DFT results

Q: What does r²SCAN give for Mo substituting for Sc at the Σ11 (113)[1-10] symmetric tilt grain boundary in L12 Al3Sc (1.81 solute atoms per nm²)?
A: The shortest Mo-Al contact is 2.64 Å, the shortest Mo-Sc contact is 2.92 Å, the QTAIM (Bader) atomic charge of the Mo solute is -1.79 e and the solute-induced expansion normal to the boundary (relative to the clean boundary) is -0.10 Å.